Simulation summary

* scheelite-type CsTcO4 (I41/a), (001) surface, 10.4 Å film: r²SCAN E_vac − E_VBM 7.71 eV
* monoclinic Fe2 O7 P2 (C2/m): mBJ highest spin moment of any atom 3.760 Bohr magnetons
* MgBe2Te3 (Cc), (010) surface, 12.6 Å film: HISS calculated VBM–CBM gap 3.11 eV
* SrCaPI (R3m), Br substituting for I, 25% Br: GGA-PBEsol calculated width of the largest electronic gap close to E_F 1.435 eV, calculated energy gap between occupied and unoccupied states 1.435 eV
* beta-MgMoO4 (C2/m), Ti atom occupying a Mg lattice site (Ti_Mg) (site 2 of 2), 1-in-4 replacement: LDA total magnetization of the cell 1.987 Bohr magnetons, highest spin moment of any atom 0.640 Bohr magnetons
* rhombohedral La6TaO12 (lanthanum tantalum oxide) (R-3), neutral O-site vacancy (V_O) (next to 1 Ta), 38-site supercell: r²SCAN greatest distance moved by any host atom 0.290 Å
* hexagonal Ba-Ca-Pd compound BaCa3Pd (P6_3/mmc), (10-10)-oriented surface, thickness t = 7.0 Å: r²SCAN E_surf 0.40 J m-2
* tetragonal I4 Se1 Tl2 (I4/mmm), neutral I-site vacancy (V_I), supercell size: 28 atoms, reference: pure elements: HSE (remark: doubtful: it includes the strain energy of another functional's geometry) ΔE_f 1.21 eV
* tetragonal Ti-Ta compound TiTa8 (I4/mmm), (100)-oriented surface, thickness t = 19.6 Å: HSEsol density of electronic states g(E) within roughly 0.2 eV on either side of the Fermi level 1.046 states/eV per atom
* Nb3Au2 (I4/mmm), Ag substituting for Au, 1 in 10: r²SCAN density of electronic states g(E) within roughly 0.4 eV on either side of the Fermi level 0.620 states/eV per atom
* trigonal Ni-Au-Sn-Bi compound NiAuSnBi (P3m1), (11-20)-oriented surface, thickness t = 4.2 Å: HSE (remark: doubtful: it includes the strain energy of another functional's geometry) E_surf 0.65 J m-2
* hexagonal Ti-Ni-Al compound Ti6NiAl2 (P-62m), neutral Ti-site vacancy (V_Ti) (13-fold site), 27-site supercell: HSE density of electronic states g(E) within roughly 0.4 eV on either side of the Fermi level 0.620 states/eV per atom